Calculated properties

According to r²SCAN+U, RbUV$_2$O$_8$ [P$\bar{3}$m1, no. 164] has a DOS effective mass m$_d$* of the conduction band of 2.9 m₀, a conduction band effective density of states N$_c$ at room temperature of 1.2e+20 cm⁻³, a ΔE to next CB (same spin) of 0.00 eV, an energy separation to the opposite-spin conduction band minimum of 0.27 eV, a hole DOS effective mass of 26 m₀ and a N$_v$ at room temperature of 3.4e+21 cm⁻³.
At the DFT (r2SCAN) level, LuBi$_2$O$_4$Cl [P4/mmm, no. 123] shows a DOS effective mass m$_d$* of the conduction band of 0.29 m₀, a conduction band effective density of states N$_c$ at room temperature of 3.9e+18 cm⁻³, an energy distance from the lowest conduction band to the next of 2.29 eV, an effective mass of holes of 1.0 m₀, a hole DOS effective mass of 2.1 m₀ and a N$_v$ at room temperature of 7.8e+19 cm⁻³.
At the r²SCAN+U level, Fe$_2$Pt$_2$O$_7$ [Fd$\bar{3}$m, no. 227] shows a DOS effective mass m$_d$* of the conduction band of 1.8 m₀, a conduction band effective density of states N$_c$ at room temperature of 5.8e+19 cm⁻³, a ΔE to next CB (same spin) of 0.15 eV, an effective mass of holes of 2.8 m₀, a hole DOS effective mass of 3.8 m₀ and a N$_v$ at room temperature of 1.8e+20 cm⁻³.
According to r²SCAN+rVV10, InGeF$_3$ [P2$_1$/m, no. 11] has a DOS effective mass m$_d$* of the conduction band of 1.1 m₀, a conduction band effective density of states N$_c$ at room temperature of 3e+19 cm⁻³, an energy distance from the lowest conduction band to the next of 0.79 eV, an effective mass of holes of 1.6 m₀, a hole DOS effective mass of 3.4 m₀ and a N$_v$ at room temperature of 1.6e+20 cm⁻³.
According to DFT (r2SCAN), ThSn$_2$O$_6$ [C2/m, no. 12] has a DOS effective mass m$_d$* of the conduction band of 0.42 m₀, a conduction band effective density of states N$_c$ at room temperature of 6.8e+18 cm⁻³, an energy distance from the lowest conduction band to the next of 1.86 eV, an effective mass of holes of 5.0 m₀, a hole DOS effective mass of 8.6 m₀ and a N$_v$ at room temperature of 6.4e+20 cm⁻³.
At the r²SCAN+rVV10 level, RbAg$_2$AsS$_4$ [I222, no. 23] shows a DOS effective mass m$_d$* of the conduction band of 0.59 m₀, a conduction band effective density of states N$_c$ at room temperature of 1.1e+19 cm⁻³, an energy distance from the lowest conduction band to the next of 1.61 eV, an effective mass of holes of 0.50 m₀, a hole DOS effective mass of 0.50 m₀ and a N$_v$ at room temperature of 8.9e+18 cm⁻³.
According to r²SCAN+U+rVV10, LiAgMn$_2$Br$_6$ [R3, no. 146] has a DOS effective mass m$_d$* of the conduction band of 0.30 m₀, a conduction band effective density of states N$_c$ at room temperature of 4.2e+18 cm⁻³, a ΔE to next CB (same spin) of 0.44 eV, an energy separation to the opposite-spin conduction band minimum of 0.01 eV, an effective mass of holes of 3.7 m₀ and a hole DOS effective mass of 3.4 m₀.
According to r²SCAN+rVV10, La$_5$C$_2$Br$_9$ [Pnma, no. 62] has a DOS effective mass m$_d$* of the conduction band of 9.3 m₀, a conduction band effective density of states N$_c$ at room temperature of 7.1e+20 cm⁻³, an energy distance from the lowest conduction band to the next of 0.00 eV, an effective mass of holes of 2.6 m₀, a hole DOS effective mass of 3.1 m₀ and a N$_v$ at room temperature of 1.4e+20 cm⁻³.